Calculated properties

simple cubic Ge (Pm-3m) by r²SCAN → density of states within about 0.2 eV of the Fermi level 0.440 states/eV per atom, mean Fermi velocity 14.46 10⁵ m/s
AlBP2 (P-3m1) by PBE+D3(BJ) → density of states within about 0.2 eV of the Fermi level 0.298 states/eV per atom